Calculated properties

[a mean-field microkinetic model on rev-vdW-DF2 (worse than guessing on published processes)] thermal ALD of Rh on Rh(100) from Rh(C2H4)2(acac), then O2, doses: 10 Pa for 2 s then 100 Pa for 10 s, with 5 s purges, acac: acetylacetonate (remark: this model missed its lab check; the model has no sink for the precursor's carbon, so any that stays limits growth; saturation is unsure, as dense layers rebuild the surface; self-limited growth): net GPC (Rh, 100 °C) = 1.8 atoms/nm², net GPC (Rh, 200 °C) = 1.8 atoms/nm², net GPC (Rh, 300 °C) = 1.4 atoms/nm², net GPC (Rh, 400 °C) = 1.4 atoms/nm²
[hybrid DFT (HSE06)] beta-gallium oxide, O-site C complexed with Ga-site Sn (C_O–Sn_Ga), charge 0, spin 1/2, on the Ga site with 6 O at a mean 2.00 Å and the O site with 3 Ga at a mean 1.87 Å, about Cs symmetry, nucleus: Sn with 1 C at 2.01 Å and 5 O at 2.05 to 2.18 Å, part of the defect, 2.01 Å from the atom with the most spin (remark: this charge is never the stable one; the isotropic part lacks core polarization): isotropic component of the tin-119 hyperfine tensor = 697 MHz, anisotropic ¹¹⁹Sn hyperfine coupling constant b (A∥ = a + 2b) = -21.4 MHz
[r2SCAN+rVV10] short-circuited Cr/o-HfO₂/Cr heterostructure (polar Pca2_1 phase, all layers (111)-oriented), abrupt single-domain model, 6 cation planes across the film, bcc Cr lattice-matched to the film by strain, cubic fluorite as the polarization reference (remark: not checked against measurements): bulk value of the average out-of-plane cation–anion polar shift = 0.17 Å
[RPBE on r2SCAN geometries] titanium monosilicide (TiSi) in Pnma, Si-site Ta (Ta_Si), rich limits from the elemental reference phases or the onset of spontaneous vacancy formation, neglecting secondary compound phases (remark: not checked against measurements): dissolution energy of Ta from bulk Ta (Ti-rich) = 1.80 eV, dissolution energy of Ta from bulk Ta (Si-rich) = 3.28 eV
[r2SCAN+rVV10] fluorinated m-HfO₂(1̄11), F areal density 18.3 × 10¹⁴ cm⁻², reaction HfH* + F* + SiH4(g) → HfH2* + SiH3F(g) at a top Hf atom (originally bonded to 6 F; already out on the surface, 6.3 Å from its lattice site), rebuilt surface structure, A_cell = 1.31 nm² (remark: not checked against measurements; includes a rearrangement of the surface; the surface has many rebuilt forms, and lower ones may exist; the surface is metastable, as it has a lower form): ΔE_rxn for the ligand-uptake step = 0.82 eV
[r2SCAN + Landauer transport] Cu occupying Al sites at a symmetric tilt boundary in CsCl-type RuAl (Σ = 5, boundary plane (210), tilt axis [001]), areal solute density 2.51 atoms/nm² (remark: this method missed its lab check on pure metals' clean boundaries; may not be converged): RA_doped − RA_clean = -0.090 fΩ m², RA product = 1.72 fΩ m², average reflection probability R = 69.7 %, Landauer–Büttiker conductance per unit area = 0.4053 ×10¹⁵ S/m²
[optB88-vdW//rev-vdW-DF2] CH3I adsorbed on Si-terminated Mo5Si3(110) (remark: the same calculation in rev-vdW-DF2 missed its lab check): Ead (negative = bound) = -0.90 eV, ΔE_form with CH₄, HI and H₂ gases as the energy reference = -0.27 eV
[r2SCAN + T-matrix and Boltzmann transport] 3C-silicon carbide, Co at an interstitial site (Coᵢ), charge state -1, free-carrier scattering neglected, defect concentration 1 × 10²⁰ cm⁻³ (remark: this method missed its lab check on dopants that give free carriers; the defect's scattering is probably a little low; may not be converged in the phonon mesh): kL (T = 200 K) = 327 W/(m·K), kL (T = 400 K) = 182 W/(m·K), kL (T = 600 K) = 129 W/(m·K)
[binary-encounter-Bethe (BEB) theory on G0W0 levels//ωB97X-D3(BJ)] gaseous SiFClBrI, name: bromochlorofluoroiodosilane (remark: not checked against measurements): total ionisation cross section σ_ion for 100 eV electrons = 15.0 Å², total ionisation cross section σ_ion for 200 eV electrons = 11.5 Å², total ionisation cross section σ_ion for 500 eV electrons = 6.61 Å², total ionisation cross section σ_ion for 1000 eV electrons = 3.97 Å²
[r2SCAN with HSE06 band edges] orthorhombic yttrium fluoride, F-site H (H_F), 8d site, nearest neighbors 3 Y + 8 F, mean bond length 2.55 Å, Δμ = 0 relative to the pure elements (remark: not checked against measurements): formation energy with the Fermi level at midgap = 5.27 eV, favoured charge state with the Fermi energy at the middle of the band gap = 0.00 e
[HSE06 ΔSCF on r2SCAN+rVV10 geometries] H-terminated Si(100)-(2×1) (one H per dimer atom), C atom (in C5H12CuNO; bonded to H, O and 2 C) of the adsorbed product of the step Si-H* + Cu(dmap)2 → Si-Cu(dmap)* + Hdmap (dmap = 1-dimethylamino-2-propoxo), coverage = 0.85/nm2 (remark: its lab check passed, but had no case like this; the product may have lower forms): binding energy Eb of the carbon 1s level with respect to the vacuum level of the surface without adsorbates (calibrated to one measured line) = 290.35 eV
[transition-state theory on rev-vdW-DF2//r2SCAN+rVV10] α-AlF₃(011̄2) + 1 AlF₃, ligand transfer F* + AlCl3 → Cl* + AlFCl2, which hands Cl to the added Al atom (originally bonded to 5 F), 1.92 nm² surface cell (remark: r2SCAN+rVV10 missed its lab check on barriers; a higher saddle may lie on the way; a lower path may exist; the barrier may be largely the molecule's release from another site; the products lie above the transition state): log10 of the kinetic constant in s⁻¹ for the adsorbed molecule passing over the barrier at 150 °C = -6.4, log10 of the kinetic constant in s⁻¹ for the adsorbed molecule passing over the barrier at 250 °C = -2.5, log10 of the kinetic constant in s⁻¹ for the adsorbed molecule passing over the barrier at 350 °C = 0.1
[r2SCAN+rVV10] planar-constrained hexagonal h-ZnO with 8.33% of the cations replaced by Be, pinned to the wurtzite polymorph's (0001) surface mesh, biaxial in-plane strain of -1%, cation disorder from a single Zn₄₄Be₄O₄₈ SQS: Q_Bader(Zn), mean = 1.30 e, Q_Bader(Be), mean = 1.75 e, Q_Bader(O), mean = -1.33 e
[LDA on r2SCAN+rVV10 geometries] ferroelectric o-phase (Pca21) Hf₀.₅Zr₀.₅O₂ (001) layer between two grounded O-terminated RuO₂ (100) contacts, 8 cation planes thick, ordered alloy, rutile RuO2 strained to fit the film, abrupt single-domain model, polarization counted from cubic fluorite, with 1/2 O removed and 1/2 F added for each outermost cation at its top interface (remark: not checked against measurements; an electrode reconstructed; sensitive to spin): difference in electron barrier height averaged over both contacts (upward minus downward polarisation) = 0.32 eV
[PBEsol ΔSCF on r2SCAN+rVV10 geometries] TiN(111) with NH adsorbed at 100% of the lattice positions that the next N atoms would occupy, Cl atom (bonded to Hf; accepting 2 H bonds from N; one of 4 alike) of intact adsorbed HfCl4, coverage = 1.08/nm2 (remark: not checked against measurements; an idealized termination): ΔBE(Cl 2p3/2) vs. Cl bonded to Hf in HfCl₄(g) (adsorbate-free surface work function Φ added) = -5.52 eV
[r2SCAN with semicore states] a-In–Ga–Zn–O with cation ratio In:Ga:Zn = 1:4:1, O atom (bonded to 2 Ga and 1 Zn at 1.83 to 1.90 Å), defect-free, melt-quenched sample 6 (remark: such values missed their lab check; a learned potential made the glass): ¹⁷O QCC (C_Q) = 5.03 MHz
[harmonic transition-state theory on rev-vdW-DF2] the reaction AlH3(N(CH3)3)* → AlH2(N(CH3)3)* + H* on Al/Ir-terminated IrAl(110) precovered with 15.6 Ir per nm², 1.02 nm² cell (remark: this method missed its lab check on clean surfaces' barriers; a bond is so stretched that an adsorbate may be little more than its pieces; an adsorbed state may be short-lived; it may split as it lands; may be too fast, as any rise to the separated fragments isn't counted): log10 of the forward rate constant in s⁻¹ at 200 °C = 12.2, log10 of the forward rate constant in s⁻¹ at 300 °C = 12.3, log10 of the forward rate constant in s⁻¹ at 400 °C = 12.4
[harmonic transition-state theory on rev-vdW-DF2] the reaction MoCp(CO)2(NO)* + O* → Mo(CO)2(NO)* + cyclo[CH(O)CHCHCHCH]* on Mo(110) precovered with 4.6 O per nm², 1.75 nm² cell (remark: this method missed its lab check on clean surfaces' barriers; only an estimate, as no saddle converged; may be too fast, as any rise to the separated fragments isn't counted; further bonds break past the saddle): lg(kf/s⁻¹) at 200 °C, site-normalised, unit coverages = -34.1, lg(kf/s⁻¹) at 300 °C, site-normalised, unit coverages = -25.7, lg(kf/s⁻¹) at 400 °C, site-normalised, unit coverages = -19.7
[hybrid DFT (HSE06)] rutile titanium dioxide, Mo at an interstitial site (Moᵢ) (remark: a lower state may be missing; a further charge may be stable; this method missed its lab check): maximum stable charge state = 6 e, lowest stable defect charge state = 0.00 e
[transition-state theory with Eckart tunneling on PW6B95-D3(BJ)//ωB97X-D3(BJ)] gas-phase oxidative addition Ir(EtCp)(CO) + CH3CH2I → Ir(C2H5)(EtCp)I(CO) (remark: the same calculation in ωB97M-V missed its lab check on rates; needs a change of spin, so may be far slower; overstated, as the saddle lies below the reactants; may be far slower at low pressure; a path in another spin may be far faster; strong spin-orbit coupling is left out; backside and radical paths weren't searched): log10 k_HPL (singlet pathway, T = 100 °C, k in cm³/molecule/s) = -10.9, log10 k_HPL (singlet pathway, T = 200 °C, k in cm³/molecule/s) = -12.0, log10 k_HPL (singlet pathway, T = 300 °C, k in cm³/molecule/s) = -12.8, log10 k_HPL (singlet pathway, T = 400 °C, k in cm³/molecule/s) = -13.3
[PBEsol on HSE06 geometries] ferroelectric orthorhombic hafnium oxide, O-site F complexed with O-site N (F_O–N_O), charge +1, spin 1/2, on the O site with 3 Hf at a mean 2.10 Å and the O site with 3 Hf at a mean 2.10 Å, about C1 symmetry, nucleus: Hf with 1 N at 2.10 Å and 6 O at 2.13 to 2.22 Å, 2.1 Å from the atom with the most spin (remark: the electron may be partly the host's own): spin density integrated over the atom's Voronoi cell = 0.000 electrons
[PBE0-D3(BJ)/SMD//B3LYP-D4] the aqueous cleavage of the Ge-O bond of Ge(OH)3-OGe(OH)3 (a cluster model of GeO2) by oxalic acid, 3 further explicit waters, etchant at 1 mol/L, associative path (remark: this method missed its lab check): ΔG(separated reactants → reactant complex) at 25 °C = 13.1 kJ mol⁻¹, activation free energy from the separated reactants to the first transition state (Ge–O bond formation) at 25 °C = 49.3 kJ mol⁻¹, relative free energy ΔG of the adduct IM1 at 25 °C (separated reactants taken as zero) = 32.3 kJ mol⁻¹, Gibbs free energy change from the separated reactants to the second intermediate, an adduct, at 25 °C = 20.7 kJ mol⁻¹, Gibbs free energy change from the separate reactants to transition state 3 (forming the Ge–O bond and transferring H) at 25 °C = 43.8 kJ mol⁻¹, Gibbs free energy change for forming the third intermediate (adduct) from the isolated reactants at 25 °C = 4.8 kJ mol⁻¹
[DFT (r2SCAN)] InN:Si (P6_3mc, N_Si = 4.5×10²⁰ cm⁻³, substitutional on 1.39% of the In sublattice), without spin-orbit coupling, periodic arrangement of neutral dopant atoms, undoped bulk r2SCAN cell dimensions (remark: not checked against measurements): theoretical EC − EV of the undoped host = 0.068 eV
[DFT (r2SCAN)] a-In–Ga–Zn–O with cation ratio In:Ga:Zn = 4:1:1, In atom (bonded to 5 O; 3.03 Å from the defect) at interstitial H (charge +1; as a hydroxyl; nearest metals In at 2.6 Å, In at 2.7 Å, In at 2.7 Å, In at 3.0 Å and In at 3.1 Å) (remark: not checked against measurements; a learned potential made the glass; without the cell's charged background, about 0.2 eV higher per unit of positive charge; with the core hole its sign may differ): In 1s binding energy shift in the initial-state approximation, relative to the In mean in the pristine film = -0.05 eV, initial-state ΔBE(In 1s) vs. the same atom without the defect = 0.11 eV
[DFT-PBEsol] monoclinic Hf₀.₅Zr₀.₅O₂, space group P21/c, doped with terbium (18.8% of cation sites) and containing 4.69% compensating oxygen vacancies, cell and ions relaxed to zero stress, single Hf₁₃Zr₁₃Tb₆O₆₁ SQS cell (remark: not checked against measurements): short lattice constant of the pseudocubic cell = 5.191 Å, intermediate-length cell edge in the pseudocubic setting = 5.219 Å, max(apc, bpc, cpc) = 5.329 Å
[G0W0@ωB97X-D3(BJ)//ωB97X-D3(BJ)] gaseous SiMe2(NH2)2, name: diaminodimethylsilane (remark: not checked against measurements): electron binding energy of occupied level 11, numbered downward from the highest with degenerate levels taken together = 21.9 eV, electron binding energy of occupied level 12, numbered downward from the highest with degenerate levels taken together = 22.5 eV, electron binding energy of occupied level 13, numbered downward from the highest with degenerate levels taken together = 26.2 eV, electron binding energy of occupied level 14, numbered downward from the highest with degenerate levels taken together = 26.7 eV
[optB86b-vdW on r2SCAN geometries] niobium (Nb) in Im3̄m, Hf impurity (remark: the same calculation in r2SCAN missed its lab check on differences between solutes): Q_vac (equilibrium, from the most stable site) = 3.09 eV
[DFT (r2SCAN)] amorphous In-Zn oxide (In:Zn = 2:1), Zn atom (bonded to 4 O; 3.92 Å from the defect) at an O vacancy (charge +2; the missing O was bonded to 4 In and 1 Zn; nearest metals In at 2.3 Å, In at 2.3 Å, Zn at 2.4 Å, In at 2.4 Å and In at 2.5 Å) (remark: such values missed their lab check; a learned potential made the glass; the sign means little, as η is near 1): zinc-67 quadrupolar coupling C_Q = -18.5 MHz, quadrupolar asymmetry parameter ηQ = 0.91
[DFT-PBEsol] In-doped wurtzite Zn₀.₆₇Mg₀.₃₃O with In on 4.17% of cation sites and charge-compensating vacancies on 2.08% of cation sites, cell and ions relaxed to zero stress, one Zn₂₉Mg₁₆In₂O₄₈ SQS cell, single ferroelectric domain (remark: the same calculation in r2SCAN+rVV10 missed its lab check): piezoelectric tensor component d31 = -9.3 pm/V, piezoelectric tensor component d15 = -10.7 pm/V
[RPBE] isolated Sb adatom at a close-packed step edge of Ta(110) (remark: not checked against measurements): adsorption energy at the step foot, relative to the free atom (negative = bound) = -4.628 eV
[r2SCAN+rVV10] otherwise Cl-covered Ge(001)-2×1, reaction AsH2C(CH3)3(g) → AsHC(CH3)3* + H* (dissociative adsorption) at the two atoms of one dimer (bare Ge and bare Ge), 2.56 nm² cell: As-Ge internuclear distance across the new bond in the optimized product structure = 2.45 Å, H-Ge internuclear distance across the new bond in the optimized product structure = 1.53 Å
[r2SCAN+rVV10 on rev-vdW-DF2 geometries] adsorbate-free Ir(111) surface, ordered monolayer of the thiol C11H24S (R-SH → RS* + ½ H2, R = undecyl), areal density 4.49 nm⁻², 2-molecule supercell (remark: not checked against measurements; a thicker slab probably binds a little more strongly): grafting energy per molecule from the vapour onto the ungrafted surface (favourable when negative) = -2.75 eV